SnPbTe2 in P4/mmm
functional: DFT-PBEsol
ΔH_mix relative to PbTe (Fm-3m) and SnTe (Fm-3m): 6.880 meV atom⁻¹

MoNbW8 in #2
functional: DFT-PBEsol
remark: without LO-TO splitting
highest Γ-point phonon frequency: 273 cm⁻¹

Mo2YSi2C in #123
functional: PBEsol+SOC
volume per atom: 15.3 Å^3/atom

Zr8AgAuIn2 in C2/m, +1% biaxial strain in the (001) plane
functional: DFT (r2SCAN)
volume per atom: 21.9 Å^3/atom

Ge5STe4 in R-3m
functional: DFT (LDA)
remark: doubtful: it includes the strain energy of another functional's geometry
enthalpy of formation: -0.08 eV atom⁻¹

GeSb3 in #166
functional: WC
DOS within ~0.2 eV of EF: 0.365 states/eV per atom

CuCN in #183
functional: r2SCAN+D3(BJ)
enthalpy of formation: 0.34 eV atom⁻¹
observed: CuCN (phase not stated): formation enthalpy 96.2 kJ/mol (298 K)

Al5Bi3Se3 in Pmm2
functional: HSE12s+SOC
theoretical E_gap: 0.36 eV

MgHg4Se2Te3 in R3m
functional: GAM
theoretical E_gap: 0.00 eV

Hf2Nb2C3N in Pmmm
functional: DFT (r2SCAN)
enthalpy of formation: -1.10 eV atom⁻¹

PtPdLa4Si6 in #5
functional: MACE-MPA-0 (machine-learned potential)
enthalpy of formation: -0.95 eV atom⁻¹

Sn4HfS10 in #12
functional: r2SCAN+rVV10
theoretical min. direct gap: 1.520 eV

AlCuPt2 in #139
functional: DFT (r2SCAN)
min. optical phonon freq. at Γ (imag. as negative): 95.82 cm⁻¹

antiperovskite InCo3N
functional: hybrid DFT (HSE06)
DOS within ~0.2 eV of EF: 0.130 states/eV per atom
spin polarization P close to the Fermi level: -16.08 %
maximum atom-resolved spin moment: 1.167 μ_B

ordered Mg0.5Hg0.5Se0.5Te0.5 in #160
functional: PBEsol+D3(BJ)
volume per atom: 29.3 Å^3/atom

In6N3PAs2 in #157, P = 2 GPa
functional: DFT-PBEsol
remark: without LO-TO splitting
highest Γ-point phonon frequency: 501 cm⁻¹

Ti3Zr3Ge2Si in #189
functional: PET-OMat-S (machine-learned potential)
Voigt–Reuss–Hill shear modulus: 68.49 GPa
Young's modulus E in the Hill approximation: 173.9 GPa
single-crystal elastic constant C11: 209.6 GPa
single-crystal elastic constant C12: 85.12 GPa
single-crystal elastic constant C13: 91.55 GPa
single-crystal elastic constant C33: 177.6 GPa

LuBa2AsO6 in #225
functional: PET-OMat-S (machine-learned potential)
min. optical phonon freq. at Γ (imag. as negative): 121.0 cm⁻¹
directionally averaged lattice thermal conductivity κL at 300 K: 6.381 W m⁻¹ K⁻¹
isotopically pure lattice thermal conductivity κ_pure at 300 K, averaged over x, y and z: 6.398 W m⁻¹ K⁻¹

CdPbSn2Te4 in P2/m
functional: r2SCAN-L
remark: doubtful: it includes the strain energy of another functional's geometry
enthalpy of formation: -0.35 eV atom⁻¹

YLaGeSe in #160
functional: PET-MAD-S 1.6 (machine-learned potential)
volume per atom: 27.6 Å^3/atom

Ga2In5P5As2 in #160, P = 3 GPa
functional: AM05
theoretical E_gap: 0.29 eV

Sn2AgTe3 in #71, under uniaxial strain of +3% in the [010] direction
functional: HSE03
volume per atom: 29.6 Å^3/atom

In2ZnSe4 in #111, under biaxial strain of +2% in the (001) plane, other dimensions fixed
functional: hybrid DFT (HSE06)
min. optical phonon freq. at Γ (imag. as negative): 59.36 cm⁻¹

HgAg2Cl3I in #1
functional: DFT-PBEsol
min. optical phonon freq. at Γ (imag. as negative): 23.24 cm⁻¹
direction-averaged optical dielectric constant: 4.554
polarization-averaged long-wavelength refractive index: 2.134